According to ωB97M-V//ωB97X-D3(BJ), the gas-phase dissociation Mg(NH2)(NEt2)⁺ → Mg(NEt2)⁺ (rearranged) + NH2 (remark: not checked against measurements) has a dissociation energy at 0 K of 3.12 eV.
According to ωB97M-V//ωB97X-D3(BJ), the gas-phase unimolecular decomposition of the Re(OH)4 cation to the Re(OH)3 cation and neutral OH (remark: not checked against measurements; a ground state's spin is unsure) has a dissociation energy at 0 K of 3.73 eV.
According to ωB97M-V//ωB97X-D3(BJ), the gas-phase dissociation RhMeF2⁺ → RhF2⁺ + CH3 (remark: not checked against measurements) has a dissociation energy at 0 K of 2.50 eV.
According to ωB97M-V//ωB97X-D3(BJ), the gas-phase dissociation Mo(NtBu)F⁻ → MoF + NtBu⁻ (remark: not checked against measurements) has a dissociation energy at 0 K of 5.61 eV.